First-principles data

Task: estimate the optB88-vdW//r2SCAN+rVV10 result for the reaction O-H* + Ru(tmm)(CO)3 → O-Ru(CO)3(tmm·H)* (Ru(tmm)(CO)3 = tricarbonyl(trimethylenemethane)ruthenium) at a full inhibitor layer of (dimethylamino)trimethylsilane (bound by SiMe3(NMe2) + H* → SiC3H9* + C2H7N; 2.7 per nm²) on amorphous WO3 with 4.1 OH per nm² (a model of tungsten's native oxide) (1.46 nm² cell) (remark: not checked against measurements; a higher saddle may lie on the way; one patch of a glass that a learned potential made).
Answer: saddle-point energy relative to the isolated reactants 2.35 eV, activation barrier from the adsorbed state 2.98 eV and ΔE_TS = E_TS(with inhibitor) − E_TS(without inhibitor), best site on each surface 2.23 eV

Q: What does HSE06-D3(BJ)//r2SCAN+rVV10 give for the reaction O-H* + Hf(NMe2)4 → O-Hf(NMe2)3* + HNMe2 (Hf(NMe2)4 = tetrakis(dimethylamido)hafnium) at a full inhibitor layer of aniline (bound by aniline + OH* → C6H6N* + H2O; 3.6 per nm²) on wurtzite CoO(0001) with 5.7 bridging OH per nm² (a model of native cobalt oxide) (simulation cell cross-section 1.40 nm²) (remark: not checked against measurements)?
A: The saddle-point energy relative to the isolated reactants is 0.56 eV and the activation barrier from the adsorbed state is 1.43 eV.

Q: What does rev-vdW-DF2//r2SCAN+rVV10 give for the reaction Ru(chd)(CO)3 → Ru(chd)(CO)2* + CO* (Ru(chd)(CO)3 = tricarbonyl(1,3-cyclohexadiene)ruthenium) at a full inhibitor layer of bis(dimethylamino)dimethylsilane (bound by SiMe2(NMe2)2 → SiC6H17N2* + ½ H2; 1.9 per nm²), less one molecule per cell, on bare Ru(0001) (1.57 nm² cell) (remark: not checked against measurements; an unconfirmed saddle)?
A: The saddle-point energy relative to the isolated reactants is -3.19 eV, the activation barrier from the adsorbed state is 0.02 eV and the ΔE_TS = E_TS(with inhibitor) − E_TS(without inhibitor), best site on each surface is 0.24 eV.

Q: What does ωB97M-V//r2SCAN+rVV10 give for the reaction O-H* + AlMe2(OiPr) → O-AlMe2* + iPrOH (AlMe2(OiPr) = isopropoxodimethylaluminium) on OH-terminated amorphous Al2O3 (7.2 OH nm⁻²) (simulation cell cross-section 1.11 nm²) (remark: r2SCAN+rVV10 missed its lab check on barriers; an unconfirmed saddle; one patch of a glass that a learned potential made; the slab has a lower form)?
A: The saddle-point energy relative to the isolated reactants is -2.33 eV.

Task: estimate the rev-vdW-DF2//r2SCAN+rVV10 result for the reaction Mo(NMe2)4 → C8H23MoN4* + H* (by C-H scission; Mo(NMe2)4 = tetrakis(dimethylamido)molybdenum) at a full inhibitor layer of acetic acid (bound by AcOH → C2H3O* + O* + ½ H2; 3.9 per nm²) on bare Mo(110) (1.54 nm² cell) (remark: not checked against measurements; an unconfirmed saddle).
Answer: saddle-point energy relative to the isolated reactants 0.21 eV and ΔE_TS = E_TS(with inhibitor) − E_TS(without inhibitor), best site on each surface 3.75 eV

Q: What does HSE06-D3(BJ)//r2SCAN+rVV10 give for the reaction O-H* + MoCl5 → O-MoCl4* + HCl at a full inhibitor layer of pivalic acid (bound by tBuCOOH + OH* → C5H9O2* + H2O; 2.8 per nm²) on OH-terminated amorphous SiO2 (4.1 OH nm⁻²) (simulation cell cross-section 1.45 nm²) (remark: not checked against measurements; one patch of a glass that a learned potential made; the slab has a lower form)?
A: The saddle-point energy relative to the isolated reactants is 1.00 eV, the activation barrier from the adsorbed state is 1.97 eV, the ΔE_TS = E_TS(with inhibitor) − E_TS(without inhibitor), best site on each surface is 1.51 eV, the energy change of reaction from isolated reactants to adsorbed products is -0.70 eV and the reaction energy from the separated reactants to the separated products is -0.42 eV.

Q: What does rev-vdW-DF2//r2SCAN+rVV10 give for the reaction [C5H7N2]* + Ru(tmm)(CO)3 → [C5H7N2]Ru(tmm)(CO)2* + CO (Ru(tmm)(CO)3 = tricarbonyl(trimethylenemethane)ruthenium) at a full inhibitor layer of 1,3-dimethylimidazol-2-ylidene (bound by IMe → C5H7N2* + ½ H2; 3.4 per nm²), less one molecule per cell, on clean Cu(111) surface (simulation cell cross-section 1.48 nm²) (remark: not checked against measurements; from a constrained structure, not a true saddle)?
A: The saddle-point energy relative to the isolated reactants is 2.91 eV and the activation barrier from the adsorbed state is 3.33 eV.

Task: estimate the HSE06-D3(BJ)//r2SCAN+rVV10 result for the reaction [C5H7O2]* + Ru(EtCp)2 → EtCp* + [C5H7O2]Ru(EtCp)* (Ru(EtCp)2 = bis(ethylcyclopentadienyl)ruthenium) at a full inhibitor layer of acetylacetone (enol) (bound by Hacac + OH* → C5H7O2* + H2O; 2.8 per nm²) on Cu2O(100) with 5.6×10¹⁴ cm⁻² bridging OH (copper native oxide model) (simulation cell cross-section 1.43 nm²) (remark: not checked against measurements; from a constrained structure, not a true saddle; the constraint may raise the top).
Answer: saddle-point energy relative to the isolated reactants 3.23 eV and activation barrier from the adsorbed state 3.92 eV

Q: What does rev-vdW-DF2 on r2SCAN+rVV10 geometries give for the reaction Si-O + NH3 → Si-NH2 + H-O of one molecule with one Si-O bond in amorphous SiO2 with one OH group to six Si (modelled as Si36O75H6) (at one 1.61 Å bond picked as typical, with the attacked Si bonded to 4 O, and the leaving O to 2 Si at an angle of 134° to the bond) (remark: barely checked against measurements; the glass is a bond-switching model; probably about 0.2 eV too low, to judge by coupled cluster on molecules)?
A: The saddle-point energy (isolated molecule + pristine glass taken as zero) is 1.70 eV and the E_TS − E(lowest state of the molecule beside the bond) is 2.03 eV.

Task: estimate the ωB97M-V//r2SCAN+rVV10 result for the reaction [C4H9S]* + MoO2Cl2 → Cl* + [C4H9S]MoO2Cl at a full inhibitor layer of butanethiol (bound by BuSH + OH* → C4H9S* + H2O; 3.1 per nm²) on OH-terminated amorphous Ta2O5 (4.7 OH nm⁻²) (simulation cell cross-section 1.27 nm²) (remark: not checked against measurements; an unconfirmed saddle; one patch of a glass that a learned potential made; the slab has a lower form).
Answer: saddle-point energy relative to the isolated reactants -0.44 eV and activation barrier from the adsorbed state 0.58 eV

Q: What does r2SCAN+rVV10 give for the reaction O-H* + Ru(tmm)(CO)3 → O-Ru(CO)3(tmm·H)* (Ru(tmm)(CO)3 = tricarbonyl(trimethylenemethane)ruthenium) at a full inhibitor layer of (dimethylamino)trimethylsilane (bound by SiMe3(NMe2) + H* → SiC3H9* + C2H7N; 2.7 per nm²) on a-MoO3 surface (4.1 OH nm⁻²) representing the native oxide of molybdenum (simulation cell cross-section 1.46 nm²) (remark: not checked against measurements; a higher saddle may lie on the way; a surface atom is drawn up, over an unknown barrier; an unconfirmed saddle; one patch of a glass that a learned potential made)?
A: The saddle-point energy relative to the isolated reactants is 1.04 eV, the activation barrier from the adsorbed state is 1.55 eV and the ΔE_TS = E_TS(with inhibitor) − E_TS(without inhibitor), best site on each surface is 0.99 eV.

Q: What does PBE0-D3(BJ) on r2SCAN+rVV10 geometries give for the reaction Si-CH3 + NH3 → Si-NH2 + CH4 of one molecule with one Si-CH3 bond in organosilicate glass (SiCOH) with CH3/Si = 1/3 (Si30C10O55H30 model) (one bond chosen for a low TS, 1.83 Å long, coordination 3 O + 1 C at the attacked Si and 3 H + 1 Si at the leaving C, angles to the bond at that C 110°, 111°, 112°) (remark: barely checked against measurements; the glass is a bond-switching model; probably about 0.2 eV too low, to judge by coupled cluster on molecules)?
A: The saddle-point energy (isolated molecule + pristine glass taken as zero) is 1.98 eV and the E_TS − E(lowest state of the molecule beside the bond) is 1.89 eV.